amorphous InGaZnO_x (In/Ga/Zn molar ratio 2/1/3), O atom (bonded to 2 In and 2 Zn; 2.46 Å from the defect) at an O vacancy (charge +2; the missing O was bonded to 3 In and 1 Zn; nearest metals In at 2.1 Å, In at 2.4 Å, In at 2.7 Å, Zn at 2.8 Å and Zn at 3.4 Å) by DFT-r2SCAN (remark: not checked against measurements; a learned potential made the glass; includes a lasting rearrangement of the glass; without the cell's charged background, about 0.2 eV higher per unit of positive charge; with the core hole its sign may differ) -> ΔEB(O 1s, initial state) with respect to the pristine-film O average -0.17 eV, initial-state O 1s core-level binding energy shift relative to the same atom in the defect-free structure 0.00 eV
amorphous Ga-Zn mixed oxide with a molar Ga-to-Zn ratio of 1:1, O atom (bonded to 1 Ga and 2 Zn; to 1 Ga and 3 Zn without the defect; 2.10 Å from the defect) at interstitial H (charge +1; as a hydroxyl; nearest metals Ga at 2.4 Å, Zn at 2.6 Å, Zn at 2.9 Å, Ga at 3.2 Å and Zn at 3.2 Å) by DFT-r2SCAN (remark: not checked against measurements; a learned potential made the glass; includes a lasting rearrangement of the glass; without the cell's charged background, about 0.2 eV higher per unit of positive charge; with the core hole its sign may differ) -> ΔEB(O 1s, initial state) with respect to the pristine-film O average 0.06 eV, initial-state O 1s core-level binding energy shift relative to the same atom in the defect-free structure -0.26 eV
amorphous In-Zn mixed oxide with a molar In-to-Zn ratio of 1:3, O atom (bonded to 2 In and 1 Zn; 3.57 Å from the defect) at an O vacancy (charge 0; the missing O was bonded to 3 In and 1 Zn; nearest metals In at 1.8 Å, In at 2.0 Å, Zn at 2.5 Å, In at 2.7 Å and In at 3.5 Å) by DFT-r2SCAN (remark: not checked against measurements; a learned potential made the glass; it may ionize in a larger cell; with the core hole its sign may differ) -> ΔEB(O 1s, initial state) with respect to the pristine-film O average -0.36 eV, initial-state O 1s core-level binding energy shift relative to the same atom in the defect-free structure -0.08 eV
amorphous InGaZnO_x (In/Ga/Zn molar ratio 2/1/2), interstitial H (charge -1) by DFT-r2SCAN (remark: not checked against measurements; a learned potential made the glass; without the cell's charged background, about 0.2 eV higher per unit of positive charge; with the core hole its sign may differ; some sites aren't minima in HSE06; some sites include a lasting rearrangement of the glass; most sites probably have a lower form) -> initial-state ΔEB(O 1s) (mean for the defect's O neighbors within 4 Å, referenced to the same atoms in the defect-free cell, averaged over 28 sites) -0.09 eV, lowest of 28 per-site averages of the initial-state O 1s XPS binding energy shift for oxygen within 4 Å of the defect, with respect to the same atoms in its absence -0.22 eV, initial-state O 1s core-electron binding energy shift (ΔCEBE) from the same atoms in the defect-free host, averaged over O within 4 Å of the defect, maximum of 28 sites sampled 0.06 eV
amorphous Ga-Zn mixed oxide with a molar Ga-to-Zn ratio of 1:5, O atom (bonded to 1 Ga and 3 Zn; 3.00 Å from the defect) at an O vacancy holding one H (charge +1; as H on metal; the missing O was bonded to 2 Ga and 1 Zn; nearest metals Ga at 1.9 Å, Ga at 2.0 Å, Zn at 2.6 Å, Zn at 3.0 Å and Zn at 3.4 Å) by DFT-r2SCAN (remark: not checked against measurements; a learned potential made the glass; without the cell's charged background, about 0.2 eV higher per unit of positive charge; with the core hole its sign may differ) -> ΔEB(O 1s, initial state) with respect to the pristine-film O average 0.49 eV, initial-state O 1s core-level binding energy shift relative to the same atom in the defect-free structure 0.25 eV
amorphous In-Ga mixed oxide with a molar In-to-Ga ratio of 1:5, O atom (bonded to 3 Ga; 3.86 Å from the defect) at an O vacancy with two H 3.9 and 4.1 Å away (charge 0; as two H on metals; the missing O was bonded to 3 Ga; the metals nearest to the vacant site are Ga at 2.1 Å, Ga at 2.1 Å, Ga at 2.8 Å, Ga at 2.9 Å and Ga at 2.9 Å) by DFT-r2SCAN (remark: not checked against measurements; a learned potential made the glass; includes a lasting rearrangement of the glass; with the core hole its sign may differ) -> ΔEB(O 1s, initial state) with respect to the pristine-film O average -0.17 eV, initial-state O 1s core-level binding energy shift relative to the same atom in the defect-free structure -0.20 eV
amorphous InGaZnO_x (In/Ga/Zn molar ratio 3/2/1), O atom (bonded to 1 In, 1 Ga and 1 Zn; 3.98 Å from the defect) at an O vacancy holding one H (charge -1; as H on metal; the missing O was bonded to 2 In, 1 Ga and 1 Zn; nearest metals Zn at 1.8 Å, Ga at 2.0 Å, In at 2.2 Å, In at 2.6 Å and In at 3.3 Å) by DFT-r2SCAN (remark: not checked against measurements; a learned potential made the glass; it may ionize in a larger cell; metals trap two of the electrons, and in HSE06 such forms are almost never as stable as charge +1; includes a lasting rearrangement of the glass; without the cell's charged background, about 0.2 eV higher per unit of positive charge; with the core hole its sign may differ) -> ΔEB(O 1s, initial state) with respect to the pristine-film O average -0.10 eV, initial-state O 1s core-level binding energy shift relative to the same atom in the defect-free structure 0.08 eV
amorphous InGaZnO_x (In/Ga/Zn molar ratio 10/1/1), O atom (bonded to 3 In; 2.77 Å from the defect) at two interstitial H from a split H2 (charge 0; as one H on metal and a hydroxyl; the metals nearest to either H are In at 1.9 Å, In at 2.0 Å, In at 2.5 Å, In at 2.6 Å and In at 2.7 Å) by DFT-r2SCAN (remark: not checked against measurements; a learned potential made the glass; with the core hole its sign may differ) -> ΔEB(O 1s, initial state) with respect to the pristine-film O average -0.30 eV, initial-state O 1s core-level binding energy shift relative to the same atom in the defect-free structure 0.17 eV
a-InGaZnO4 (low density, 5.53 g/cc), O atom (bonded to 3 Ga; 3.27 Å from the defect) at interstitial H (charge +1; as a hydroxyl; nearest metals Ga at 2.3 Å, Zn at 2.4 Å, Zn at 2.5 Å, Zn at 2.5 Å and Ga at 2.9 Å) by DFT-r2SCAN (remark: not checked against measurements; a learned potential made the glass; without the cell's charged background, about 0.2 eV higher per unit of positive charge; with the core hole its sign may differ) -> ΔEB(O 1s, initial state) with respect to the pristine-film O average -0.15 eV, initial-state O 1s core-level binding energy shift relative to the same atom in the defect-free structure -0.04 eV
amorphous Ga-Zn mixed oxide with a molar Ga-to-Zn ratio of 5:1, O atom (bonded to 2 Ga and 1 Zn; 2.67 Å from the defect) at an O vacancy with one H 2.2 Å away (charge -1; as H on metal; the missing O was bonded to 2 Ga and 1 Zn; the metals nearest to the vacant site are Ga at 1.4 Å, Ga at 1.6 Å, Zn at 2.4 Å, Ga at 2.7 Å and Zn at 3.1 Å) by DFT-r2SCAN (remark: not checked against measurements; a learned potential made the glass; metals trap two of the electrons; without the cell's charged background, about 0.2 eV higher per unit of positive charge; with the core hole its sign may differ) -> ΔEB(O 1s, initial state) with respect to the pristine-film O average -0.50 eV, initial-state O 1s core-level binding energy shift relative to the same atom in the defect-free structure -0.33 eV
amorphous InGaZnO_x (In/Ga/Zn molar ratio 3/1/2), O atom (bonded to 4 In; 3.21 Å from the defect) at interstitial H (charge +1; as a hydroxyl; nearest metals Zn at 2.5 Å, In at 2.5 Å, In at 2.8 Å, In at 2.9 Å and Ga at 2.9 Å) by DFT-r2SCAN (remark: not checked against measurements; a learned potential made the glass; without the cell's charged background, about 0.2 eV higher per unit of positive charge; with the core hole its sign may differ) -> ΔEB(O 1s, initial state) with respect to the pristine-film O average 0.33 eV, initial-state O 1s core-level binding energy shift relative to the same atom in the defect-free structure -0.06 eV
amorphous Ga-Zn mixed oxide with a molar Ga-to-Zn ratio of 2:1, O atom (bonded to 1 Ga and 2 Zn; 3.40 Å from the defect) at an O vacancy with one H 2.6 Å away (charge -1; as H on metal; the missing O was bonded to 3 Ga; the metals nearest to the vacant site are Ga at 1.4 Å, Ga at 1.6 Å, Ga at 2.2 Å, Ga at 3.4 Å and Zn at 3.4 Å) by DFT-r2SCAN (remark: not checked against measurements; a learned potential made the glass; metals trap two of the electrons; without the cell's charged background, about 0.2 eV higher per unit of positive charge; with the core hole its sign may differ) -> ΔEB(O 1s, initial state) with respect to the pristine-film O average -0.77 eV, initial-state O 1s core-level binding energy shift relative to the same atom in the defect-free structure -0.17 eV